DFT results

the (100) zircon lutetium vanadate surface (10.5 Å thick film) was studied in r²SCAN+D3(BJ)-ATM (remark: doubtful: it includes the strain energy of another functional's geometry), where its specific surface energy equals 0.80 J/m^2. Within LDA, the (100) surface of YGeS (I4/mmm) (5.6 Å film) (remark: doubtful: it includes the strain energy of another functional's geometry) is found to have a specific surface energy of 1.30 J/m^2. The (0001) surface of η-TiNi3 (P63/mmc) (14.4 Å film) was studied in PBEsol, where its specific surface energy equals 2.44 J/m^2. Within HSE06, the (100) Hf2Zn surface (No. 139) (11.2 Å thick film) (remark: doubtful: it includes the strain energy of another functional's geometry) is found to have a specific surface energy of 2.09 J/m^2. The (100) surface of GdCuGa3 (I4mm) (6.1 Å film) was studied in r2SCAN (remark: doubtful: it includes the strain energy of another functional's geometry), where its specific surface energy equals 1.22 J/m^2. Within r2SCAN, the (10-10) MgZn5Se4Te2 surface (No. 157) (18.5 Å thick film) is found to have a specific surface energy of 0.30 J/m^2. Within MS-PBEl, the (11-20) RuPt surface (No. 166) (6.8 Å thick film) (remark: doubtful: it includes the strain energy of another functional's geometry) is found to have a specific surface energy of 2.61 J/m^2. Within HSE06, the (001) surface of VSnS4 (P21/c) (9.3 Å film) (remark: doubtful: it includes the strain energy of another functional's geometry) is found to have a specific surface energy of 0.16 J/m^2. the (100) SrBe2N2 surface (No. 140) (11.2 Å thick film) was studied in PET-OMat-S (machine-learned potential), where its specific surface energy equals 1.98 J/m^2. Within LDA, the (100) ordered Cd0.5Hg0.5S surface (No. 33) (10.8 Å thick film) (remark: doubtful: it includes the strain energy of another functional's geometry) is found to have a specific surface energy of 0.45 J/m^2. Within vdW-DF3-opt1, the (100) Mg4Zr5 surface (No. 139) (4.7 Å thick film) (remark: doubtful: it includes the strain energy of another functional's geometry) is found to have a specific surface energy of 1.57 J/m^2. the (100) CaAu2GaAl surface (No. 129) (8.6 Å thick film) was studied in rev-vdW-DF2 (remark: doubtful: it includes the strain energy of another functional's geometry), where its specific surface energy equals 1.04 J/m^2. The (101) surface of ThP2S6 (P42/m) (11.3 Å film) was studied in r²SCAN+SOC, where its specific surface energy equals 0.31 J/m^2. the (100) Zr2TiN surface (No. 71) (8.2 Å thick film) was studied in LDA (remark: doubtful: it includes the strain energy of another functional's geometry), where its specific surface energy equals 2.53 J/m^2. Within r2SCAN, the (010) LaY5Bi6 surface (No. 12) (20.0 Å thick film) is found to have a specific surface energy of 1.05 J/m^2. The (010) surface of CsRbAuP (Ama2) (11.4 Å film) was studied in LDA (remark: doubtful: it includes the strain energy of another functional's geometry), where its specific surface energy equals 0.63 J/m^2.